Computed values

We ran r2SCAN+rVV10 on the (010) face of orthorhombic CdHg2S3 (cadmium mercury sulfide) [Imm2, No. 44] (film thickness 12.4 Å) and found that its electron affinity is 5.03 eV.
We ran SCAN on substitutional thallium on the tin site in a sheet of SnPS3 (with 25% thallium) (remark: doubtful) and found that its electron affinity is 5.48 eV.
When a sheet of MoSSe [Pnnm] (1 layer) is calculated with MVS, the electron affinity is 4.20 eV.
We ran r2SCAN+D3(BJ) on a sheet of Mo2SeS3 [Pm] (2 layers) (remark: doubtful) and found that its electron affinity is 4.75 eV.
When the (010) face of orthorhombic K2TlBr3 (potassium thallium bromide) [Immm, No. 71] (film thickness 16.3 Å) is calculated with TASK, the electron affinity is 0.41 eV.
When the (101) face of tetragonal Cu2ZrF8 (copper zirconium fluoride) [I422, No. 97] (film thickness 4.7 Å) is calculated with r2SCAN+D3(BJ)-ATM, the electron affinity is 6.08 eV.
We ran r2SCAN+D3(BJ) on the (001) surface of Ba2Si [Pnma] (5.0 Å film) and found that its electron affinity is 1.75 eV.
We ran DFT (r2SCAN) on the (100) surface of GaAl2AsSb2 [I-4m2] (4.2 Å film) and found that its electron affinity is 3.64 eV.
When the (010) surface of In2Al3PAs4 [Cm] (4.1 Å film) is calculated with HSE12, the electron affinity is 3.32 eV.
When a sheet of trigonal HfZr2S6 (hafnium zirconium sulfide) [P-31m, No. 162] (3-layer slab) is calculated with DFT (LDA), the electron affinity is 5.57 eV.
We ran HISS on a sheet of TiMn2S6 (titanium manganese sulfide) and found that its electron affinity is 5.41 eV.
When the (100) face of tetragonal Cs2VCl4Br2 [I4/mmm, No. 139] (film thickness 11.0 Å) is calculated with hybrid DFT (HSE06), the electron affinity is 5.30 eV.
When the (010) face of orthorhombic Sc2S2Te [Immm, No. 71] (film thickness 7.6 Å) is calculated with DFT (LDA), the electron affinity is 4.56 eV.
We ran hybrid DFT (HSE06) on the (001) face of monoclinic ScWN3 (scandium tungsten nitride) [P2_1/m, No. 11] (film thickness 7.5 Å) and found that its electron affinity is 2.91 eV.
When a sheet of monoclinic ordered W0.75Mo0.25S1.75Se0.25 [Pm, No. 6] (1L) is calculated with DFT (LDA) (remark: doubtful), the electron affinity is 4.15 eV.
We ran DFT (r2SCAN) on substitutional tellurium on the iodine site (next to 2 Ca and 1 Sr) in a sheet of Sr2CaI6 (strontium calcium iodide) (on 1 of 18 sublattice sites) and found that its electron affinity is 5.21 eV.
We ran N12 on the (010) surface of Cd5STe4 [Cm] (6.8 Å film) and found that its electron affinity is 3.56 eV.
When the (100) surface of Rb2PdSSe [Cmc21] (3.7 Å film) is calculated with HISS, the electron affinity is 1.68 eV.
When the (100) face of tetragonal Cs2IrCl4Br2 [I4/mmm, No. 139] (film thickness 14.8 Å) is calculated with HSE12 (remark: doubtful: this k-mesh is coarse for a metal), the electron affinity is 5.84 eV.
When the (010) surface of YHOS [P21/m] (9.7 Å film) is calculated with DFT (LDA), the electron affinity is 2.42 eV.
When the (11-20) face of delafossite CuAlO2 [R-3m, No. 166] (film thickness 7.1 Å) is calculated with r2SCAN-L, the electron affinity is 2.88 eV.
When a sheet of Hf3S3Se2Te [Cm] (2 layers) is calculated with DFT (LDA) (remark: doubtful), the electron affinity is 5.24 eV.
We ran DFT (r2SCAN) on the (100) surface of BeZnSn2As4 [I-4] (11.4 Å film) and found that its electron affinity is 4.01 eV.
We ran DFT (LDA) on the (110) surface of cubic CaZrF6 [Fm-3m] (12.0 Å film) and found that its electron affinity is 3.47 eV.